DFT results

## Mg₃Zn₃Te₅Se (space group P31m, no. 157)
revPBE results
remark: doubtful: it includes the strain energy of another functional's geometry
alloy formation enthalpy from the P3m1 parent compounds MgZnTe₂ and MgZnSe₂: 22.94 meV per atom